Calculated properties

We ran r2SCAN on carbon replacing silicon at the Shockley partial of 90° character in cubic Si [Fd-3m, No. 227] (Burgers vector 1/6⟨112⟩, line along ⟨110⟩, glide plane (111), core structure: glide set, with the single-period reconstruction, one defect per 15.4 Å of line) (remark: this method missed its lab check) and found that its binding energy to the dislocation in charge state 0 (positive = attractive) is 0.94 eV.